GGA-PBEsol gives Mo substituting for Ta in TaFe4Zn (F-43m) (1 in 4) (remark: doubtful) a ΔE_sub of 0.98 eV.